Computed values

Cs2RhF6 (P-3m1, No. 164) by GGA-PBEsol → magnetic moment 0.11 μB per atom
GdScO3 (P21/m, No. 11), (001) facet, film thickness 12.0 Å by r2SCAN meta-GGA → magnetic moment 1.40 μB per atom